First-principles data

* GaAlB2P4 (Amm2), (001) biaxial strain, ε = -1%: PET-MAD-S 1.6 (machine-learned potential) (remark: without LO-TO splitting) ω_max(Γ) 696 1/cm
* ScAg4 (I4/m): r2SCAN mean density of states in a window of roughly ±0.4 eV centred on EF 0.333 states/eV per atom, maximum zone-centre vibrational frequency of the computational cell 211.9 1/cm
* HgMnSeTe (P3m1): HISS (remark: not the ground state) magnetic moment per atom 1.25 μB per atom
* Pb3SSe2 (C2/m): PBEsol maximum zone-centre vibrational frequency of the computational cell 200.2 1/cm
* SrBi2O6 (P-31m), at 9 GPa: r2SCAN lowest zone-center optical phonon frequency (negative if imaginary) 73.40 1/cm, mean high-frequency relative permittivity 4.127, directionally averaged long-wavelength refractive index 2.031, Δn (ne − no) -0.272
* BaMgLa2O5 (Immm): r2SCAN (remark: doubtful) harmonic average of the effective mass of holes over crystal directions 2.050 m0
* Ta2Fe3Mn (R-3m): PBEsol (remark: doubtful) C13 137.6 GPa, C33 356.8 GPa, C44 112.4 GPa, largest local spin magnetic moment μ_spin 0.710 μB, Poisson's ratio (Voigt–Reuss–Hill average) 0.284, polycrystalline longitudinal sound velocity 5.486 km/s
* SrLa2AlO (P4/mmm): r²SCAN+D4 mean density of states in a window of roughly ±0.2 eV centred on EF 0.415 states/eV per atom
* AgAlTe2 (Pmn2_1), (100) biaxial strain, ε = +0.8%: r2SCAN lowest zone-center optical phonon frequency (negative if imaginary) 22.52 1/cm
* RbCdIrBrCl5 (P1): r2SCAN me* 2.61 m0
* ordered Sc0.5Al0.5N (C2/m): HSE06 theoretical minimum direct band gap 3.541 eV
* Ca2AlNO2 (Cmc2_1): PBE0 theoretical minimum direct band gap 4.310 eV
* ZrTiAg (P4/mmm): PBEsol lowest zone-center optical phonon frequency (negative if imaginary) 80.88 1/cm, basal-plane ρe-ph at 300 K 46.59 μΩ-cm, phonon-limited resistivity along the c axis at 300 K 32.67 μΩ-cm, λe-ph 0.436, conduction-electron mean free path at 300 K 4.869 nm
* MgZn2Te3 (P3m1), constrained to the MgCd2Te3 lattice: M06 theoretical minimum direct band gap 1.961 eV
* MgTaCu2 (P4/mmm): LAK mean density of states in a window of roughly ±0.2 eV centred on EF 0.560 states/eV per atom, average electron speed at the Fermi level 6.072 10⁵ m/s
* Al2SiO5 (Cmcm), on the lattice of Al2TiO5: HSE06+BSE n(589 nm) with excitonic effects 1.831; vs measured: unstrained Al2SiO5 (phase not stated): refractive index = 1.66 (at 589 nm, orthorhombic)